DFT results

HSE06-D3(BJ)//r2SCAN+rVV10 gives the etch step (*Si)2(*SiH)SiF + HF(g) + H2O(g) → (*Si)(*SiH)SiF2 + *SiH + H2O(g) (HF breaking the Si-Si back bond, with H2O as the proton's relay; biaxially strained by -2%) on dimerized Si(100)-(2×1) with one terminal Si-H bond per dimer atom (simulation cell of 1.14 nm²) (remark: r2SCAN+rVV10 missed its lab check on barriers; a higher saddle may lie on the way; the saddle covers only a later part of the step; the saddle covers only part of the step) an activation energy of the reverse reaction starting from the adsorbed products of 1.48 eV.
RPBE//r2SCAN+rVV10 gives the reaction O-H* + HfCl4 → O-HfCl3* + HCl (first ligand exchange) on OH-terminated α-Al2O3(0001) with a bridging-OH coverage of 15.3 per nm² (A = 1.37 nm² per surface cell) (remark: r2SCAN+rVV10 missed its lab check on barriers; other bonds change too) a reverse reaction barrier relative to the adsorbed product state of 1.00 eV.
HSE06 gives a threefold-coordinated Ga with a dangling bond, bonded to two As and one O, near the interface of Al2O3 on the Ga-terminated GaAs(001) surface (0.8 Å into the GaAs from interface 1, the upper cation-terminated (001) face of GaAs against Al2O3, total charge +1, reaction: Ga-H + H in a bond of the channel → bare Ga + H2) (remark: one path at one site in one model; the bonds that change differ from those named; not checked against measurements) an energy of the transition state relative to the final state of 1.12 eV.
HSE06-D3(BJ)//r2SCAN+rVV10 gives the etch step (*O)SiF3 + HBr(g) → *OH + SiBrF3(g) (HBr breaking the last Si-O back bond; once the site has reacted with 2 HF) on α-cristobalite SiO2 cut along the (101) plane and hydroxylated to 4.9 Q³ Si–OH groups per nm² (simulation cell of 1.63 nm²) (remark: r2SCAN+rVV10 missed its lab check on barriers; a higher saddle may lie on the way; the saddle covers only a later part of the step; the saddle covers only part of the step) an activation energy of the reverse reaction starting from the adsorbed products of 0.91 eV.
rev-vdW-DF2//r2SCAN+rVV10 predicts that the etch step F(g) → F (on the site's own Ge), with none of the surface's bonds parted (the first reaction of F• near the Ge-Ge back bond of (*Ge)2GeF2; once the site has reacted with 1 F2) on Si0.5Ge0.5(100)-(2×1), with one F on each dimer atom (1.22 nm² cell) (remark: r2SCAN+rVV10 missed its lab check on barriers; a barrierless path may exist; another bond may react more easily; its electronic state is in doubt; one random arrangement of the alloy; semilocal DFT tends to lower or remove radicals' barriers; the etchant has already bound at the start; the saddle covers only part of the step; the saddle may be that of another motion) has an activation barrier in the reverse direction of 0.16 eV.
HSE06 gives an O vacancy near the interface of amorphous HfO2 on amorphous Al2O3 (5.0 Å into the amorphous Al2O3 from interface 1, total charge +1, reaction: H in the O vacancy → the vacancy + H on a nearby anion) (remark: one path at one site in one model; the products have a lower arrangement; not checked against measurements) an energy of the transition state relative to the final state of 0.11 eV and an EFS − EIS of 2.72 eV.
HISS gives a Si DB backed by three C atoms near the 4H-SiC(0001)/Al2O3 interface (0.8 Å into the 4H-SiC from interface 1, the Si face, (0001), of 4H-SiC against Al2O3, total charge +1, reaction: Si-H → bare Si + H in a nearby bond) (remark: one path at one site in one model; the end is hardly a minimum; no saddle lies above both ends; the same calculation in HSE06 missed its lab check) an energy of the transition state relative to the final state of 0.00 eV.
rev-vdW-DF2//r2SCAN+rVV10 predicts that the etch step *InCl2 + Cl2(g) → *InCl2-Cl + Cl (on 1 As and 1 In) (Cl2 splitting its Cl-Cl bond; once the site has reacted with 2 Cl2) on clean (110) surface of In0.5Ga0.5As (surface area of 1.46 nm² per cell) (remark: not checked against measurements; a barrierless path may exist; a lower path may exist; a surface atom is also pulled from its site; the alloy is an ordered stand-in; the reacting atom has left the lattice; the saddle may be that of another motion) has an activation barrier in the reverse direction of 1.45 eV.
r2SCAN+rVV10 predicts that an O3≡Ge• dangling bond near the GeO2/Ge(001) interface (3.7 Å into the amorphous GeO2 from interface 2, total charge 0, reaction: Ge-H + H′2 → Ge-H′ + HH′) (remark: one path at one site in one model; the products have a lower arrangement; not checked against measurements) has an energy of the transition state relative to the final state of 2.85 eV and an EFS − EIS of 0.28 eV.
RPBE gives a (Ga2Al)≡N• dangling bond near the Si3N4/polar Al0.25Ga0.75N interfaces (1.0 Å into the Al0.25Ga0.75N from interface 2, the N face, (000-1), of Al0.25Ga0.75N against Si3N4, total charge 0, reaction: N• + H2 → N-H + H) (remark: one path at one site in one model; the bonds that change differ from those named; the released atom ends up bonded, not free; an end point may not be fully relaxed; more than one step, with one saddle converged; the path dips below its end; not checked against measurements) an energy of the transition state relative to the final state of 0.56 eV.
RPBE predicts that an O vacancy near the interface of amorphous Al2O3 on bixbyite In2O3(001) (1.2 Å into the amorphous Al2O3 from interface 1, total charge 0, reaction: the O vacancy + H2 → 2 H on its cations) (remark: one path at one site in one model; an end point may not be fully relaxed; not checked against measurements) has an energy of the transition state relative to the final state of 0.86 eV.
r2SCAN+rVV10 gives the etch step (*N)3Si(NH2) + HF(g) + H2O(g) → (*N)3SiF + H2O(g) + NH3(g) (HF replacing NH2, with H2O as the proton's relay) on amorphous Si3N4 surface terminated with 4.3 NH2 and 4.3 NH per nm² (Si site, reactant r(Si-N) = 1.72, 1.75, 1.77, 1.77 Å, rupture of the 1.72 Å bond, A_cell = 1.16 nm²) (remark: this method missed its lab check on barriers; a barrierless path may exist; a higher saddle may lie on the way; its edge-sharing tetrahedra may be unusually reactive; one patch of a glass that a learned potential made; one site of one small amorphous model; the saddle covers only a later part of the step; the saddle covers only part of the step; the surface is metastable, as it has a lower form) an activation energy of the reverse reaction starting from the adsorbed products of 1.31 eV.
r2SCAN+rVV10 gives a regular Si-Si bond near the interface of SiO2 on Si(001) (model 3) (1.6 Å into the Si from interface 1, total charge 0, reaction: Si-Si + H2 → Si-H + H-Si) (remark: one path at one site in one model; not checked against measurements) an energy of the transition state relative to the final state of 1.58 eV.
rev-vdW-DF2//r2SCAN+rVV10 gives the etch step *Al + *NH2 + HF(g) + HF(g) → *Al-F + HF(g) + NH3(g) (HF turning NH2 into NH3, with a second HF as the proton's relay) on NH2- and H-covered (10-10) face of AlN (one NH2 on each topmost aluminum, one H on each topmost nitrogen) (simulation cell of 0.93 nm²) (remark: not checked against measurements; a higher saddle may lie on the way; the saddle covers only a later part of the step; the saddle covers only part of the step) an activation energy of the reverse reaction starting from the adsorbed products of 0.04 eV.
RPBE gives a normal As-As bond close to the interface between Al2O3 and the As-terminated In0.5Ga0.5As(001) surface (1.2 Å into the In0.5Ga0.5As from interface 2, the lower As-terminated (001) face of In0.5Ga0.5As against Al2O3, total charge 0, reaction: As-As + H2O → As-OH + H-As) (remark: one path at one site in one model; an end point may not be fully relaxed; a doubtful saddle; no saddle lies above both ends; more than one step, with one saddle converged; not checked against measurements) an energy of the transition state relative to the final state of 0.00 eV.
r2SCAN gives near-interface oxygen vacancy in a-HfO2/a-In3GaZn2O8 (2.9 Å into the amorphous In3GaZn2O8 from interface 1, total charge +1, reaction: H in the O vacancy → the vacancy + H on a nearby anion) (remark: one path at one site in one model; the products have a lower arrangement; not checked against measurements) an energy of the transition state relative to the final state of 0.76 eV and an EFS − EIS of 0.42 eV.
ωB97M-V//r2SCAN+rVV10 predicts that the reaction NH3(g) → NH2* + H* (dissociative adsorption; NH2 goes to the Al atom and H to the N atom) at two bonded surface atoms (bare Al and bare N) on GaN(10-10) surface without adsorbates (A = 1.32 nm² per surface cell) (remark: r2SCAN+rVV10 missed its lab check on barriers; a state may be no true minimum) has a ΔE‡_rev of 1.29 eV.
HSE06-D3(BJ)//r2SCAN+rVV10 gives the reaction Si2H6(g) → SiH3* + SiH3* (dissociative adsorption) at the two atoms of one dimer (bare As and bare As) on clean GaAs(001)-c(4×4)β (the dimer is the middle one of its block, 1.28 nm² cell) (remark: r2SCAN+rVV10 missed its lab check on barriers; other bonds change too) a ΔE‡_rev of 0.98 eV.
r2SCAN predicts that an O vacancy near the interface of amorphous HfO2 on amorphous InGaZn4O7 (0.6 Å into the amorphous InGaZn4O7 from interface 1, total charge 0, reaction: the O vacancy + H2 → 2 H on its cations) (remark: one path at one site in one model; the H2 is bound to the site; the products have a lower arrangement; not checked against measurements) has an energy of the transition state relative to the final state of 1.36 eV.
ωB97M-V//r2SCAN+rVV10 gives the etch step *TiBr + HBr(g) → *TiBr-Br + H (on 1 O) (HBr splitting its H-Br bond; once the site has reacted with 1 HBr) on clean rutile TiO2(110) surface (surface area of 1.15 nm² per cell) (remark: not checked against measurements; a barrierless path may exist; a higher saddle may lie on the way; a lower path may exist; other bonds change too; sensitive to the slab's thickness; the product isn't quite the equation's; the saddle covers only a later part of the step; the saddle covers only part of the step) an activation barrier in the reverse direction of 0.45 eV.
HSE06-D3(BJ)//r2SCAN+rVV10 gives the reaction BH3(g) → BH2* + H* (dissociative adsorption) at the two atoms of one dimer (bare Ge and bare Ge) on otherwise Cl-covered Ge(001)-2×1 (2.56 nm² cell) (remark: r2SCAN+rVV10 missed its lab check on barriers; other bonds change too) a ΔE‡_rev of 0.29 eV.
r2SCAN+rVV10 gives a near-interface Si dangling bond with three O back-bonds at SiO2/Si-strained Si0.75Ge0.25(110) (4.3 Å into the amorphous SiO2 from interface 2, total charge 0, reaction: Si• + H2 → Si-H + H) (remark: one path at one site in one model; the products have a lower arrangement; the same calculation in HSE06 missed its lab check) an energy of the transition state relative to the final state of 0.05 eV.
LC-ωPBE predicts that a dangling bond on an N atom bonded to two Ga atoms and one Al atom close to the Al0.25Ga0.75N(0001)/Al2O3 interface (1.1 Å into the Al0.25Ga0.75N from interface 2, the N face, (000-1), of Al0.25Ga0.75N against Al2O3, total charge 0, reaction: N• + H2 → N-H + H) (remark: one path at one site in one model; a doubtful saddle; no saddle lies above both ends; not checked against measurements) has an energy of the transition state relative to the final state of 0.66 eV.
HSE06 gives intact In–O bond near the amorphous Al2O3/amorphous InGaZnO4 interface (3.3 Å into the amorphous InGaZnO4 from interface 2, total charge 0, reaction: In-O + H2 → In-H + H-O) (remark: one path at one site in one model; may include a change elsewhere in the stack; the products have a lower arrangement; not checked against measurements) an energy of the transition state relative to the final state of 0.29 eV and an EFS − EIS of 0.66 eV.